First-principles data

compound	theory	remark	adsorption energy from the free atom, once it has entered or rearranged the surface [eV]
a single W adatom on one layer of pseudomorphic Ru on Cu(111)	DFT-PBEsol	the same calculation in r2SCAN+rVV10 missed its lab check on metal adatoms; the added element's arrangement is assumed; one such structure, met by chance	-8.813
single Mo adatom on Al(111) with both in-plane lattice constants reduced by 3%	r2SCAN+rVV10	this method missed its lab check on metal adatoms; functionals disagree on its spin; one such structure, met by chance	-5.591